amorphous Ta0.9Nb0.1O2.14N0.24 on monolayer WSe2 | dielectric-dependent PBE0 (remark: a learned potential made the glass; this method failed its lab check) | computed forbidden gap width of the dielectric: 4.583 eV
Sc/BP (110) Schottky contact | r²SCAN with HSE06 band edges (remark: this method failed a lab check: a barrier's change between two contacts on one III–V crystal; this method failed a lab check: a barrier's change between two nitrides or other such compounds on Si or Ge) | barrier height Φ<sub>Bn</sub>: 1.27 eV | barrier height Φ<sub>Bp</sub>: 0.67 eV
film of NdSb (100) (Fm-3m) on YGe<sub>3</sub> (010) (Cmcm) | r²SCAN+rVV10 | shortest film–substrate distance: 2.78 Å | contact potential difference Φ(film) − Φ(substrate): -1.04 eV
Al (100)/monolayer SnSe<sub>2</sub> | r²SCAN+rVV10 with HSE06 band edges (remark: the sheet didn't stay whole; this method failed a lab check: a barrier's change between two contacts, against spectra) | barrier height Φ<sub>Bn</sub>: 0.07 eV | barrier height Φ<sub>Bp</sub>: 1.365 eV
a-HfO<sub>2</sub>/crystalline Os interface, with 4.5 O/nm² at the interface | DFT-r2SCAN (remark: a learned potential made the glass; this method failed its lab check) | eWF: 4.989 eV
a-Al<sub>2</sub>O<sub>3</sub>/CdSr interface | r²SCAN with HSE06 band edges (remark: a learned potential made the glass; doubtful) | barrier height Φ<sub>Bp</sub>: 5.107 eV
a-Ga<sub>2</sub>O<sub>3</sub>/SiGe<sub>3</sub> interface | r²SCAN with hybrid band edges (remark: a learned potential made the glass; this method failed its lab check) | band offset CBM(insulator) − CBM(semiconductor): -0.103 eV | band offset VBM(semiconductor) − VBM(insulator): 3.971 eV
Cu (111) on a TiO<sub>2</sub> (110) (brookite structure) substrate | r²SCAN+rVV10 (remark: this method failed a lab check: a work of adhesion's change between two substrates) | work of separation W<sub>sep</sub>: 0.77 J m-2 | W<sub>ad</sub> (capped at 2γ_metal): 0.77 J m-2 | angle of contact: 126 °
CaHfO<sub>3</sub>/LaGaO<sub>3</sub> interface grown on SrTiO<sub>3</sub>(001) | a dielectric-dependent hybrid + SOC | band offset VBM(first layer) − VBM(second layer): -0.255 eV | computed E<sub>g</sub>(first layer): 6.712 eV | computed E<sub>g</sub>(second layer): 5.777 eV
film of Ta<sub>2</sub>GaC (0001) (P6<sub>3</sub>/mmc) on MoTe<sub>2</sub> (0001) (P6<sub>3</sub>/mmc) | r²SCAN+rVV10 (remark: this method failed a lab check: work of separation) | work of separation W<sub>sep</sub>: 1.66 J m-2
Fd-3m ScNi2(110) on Cmc21 Sr2Nb2O7(010) | r²SCAN+rVV10 with HSE06 band edges (remark: this method failed a lab check: a barrier's change between two metals on one substrate) | barrier height Φ<sub>Bn</sub>: -0.02 eV | barrier height Φ<sub>Bp</sub>: 4.08 eV
SrTe (100) (Fm-3m)/Ba<sub>3</sub>SiO<sub>5</sub> (001) (I4/mcm) | r²SCAN+rVV10 with HSE06 band edges | band offset VBM(film) − VBM(substrate): 0.75 eV | band offset CBM(film) − CBM(substrate): -1.99 eV
film of Ti (10-10) (P6<sub>3</sub>/mmc) on CaTiSiO<sub>5</sub> (100) (P2<sub>1</sub>/c) | r²SCAN+rVV10 | shortest film–substrate distance: 1.92 Å | interfacial dipole shift: 0.19 eV
I41/amd Mg2NF(001) on Cmc21 BaMgF4(010) | r²SCAN+rVV10 | work of separation W<sub>sep</sub>: 0.72 J m-2 | shortest film–substrate distance: 1.98 Å | interfacial dipole shift: 0.40 eV
TiN/GaAs (001) Schottky contact | DFT-r2SCAN | interfacial energy σ: 1.59 J m-2
Er3Si5 on O-terminated diamond(001) | r²SCAN with HSE06 band edges (remark: this method failed its lab check; 4f levels left out) | barrier height Φ<sub>Bn</sub>: 3.08 eV | barrier height Φ<sub>Bp</sub>: 2.21 eV